Simulation summary

monoclinic indium gallium zinc oxide (InGaZnO4) (space group No. 10), Al_{Zn}-V_{O}, cation-ordered structure, O site coordinated by 3 In + 1 Zn, average distance 2.12 Å, total magnetic moment 1 μB for q = +2 and 0 μB for q = +1, metastable configuration for q = +1 | DD-r2SCAN (remark: one charge is never the lowest (negative U); the pair isn't bound at some charges) | ΔQ in the one-dimensional configuration coordinate diagram (+2/+1) 3.54 amu^½ Å | maximum displacement of any atom between the q = +2 and q = +1 geometries 0.19 Å
β-Si3N4 (space group P63/m), interstitial Si, net spin 1 μB at charge -3 and 0 μB at charge -4, in a metastable form at charge -4 | DD-r2SCAN (remark: an unsure charge correction) | ΔQ in the one-dimensional configuration coordinate diagram (-3/-4) 0.94 amu^½ Å | maximum displacement of any atom between the q = -3 and q = -4 geometries 0.06 Å
alpha-aluminum(III) oxide (space group No. 167), S_{O} defect, spin-polarized, total moment 1 μB at charge state +3 and 0 μB at charge state +2, not the lowest-energy structure but a metastable one at charge state +2 | r2SCAN meta-GGA (remark: it has rearranged away from the named sites; one charge is never the lowest (negative U)) | ΔQ in the one-dimensional configuration coordinate diagram (+3/+2) 6.50 amu^½ Å | maximum displacement of any atom between the q = +3 and q = +2 geometries 0.79 Å
alpha-quartz SiO2 (space group P3221), Fe on Si's site, net spin 5 μB at charge -1 and 4 μB at charge -2 | HISS | ΔQ in the one-dimensional configuration coordinate diagram (-1/-2) 2.29 amu^½ Å | maximum displacement of any atom between the q = -1 and q = -2 geometries 0.20 Å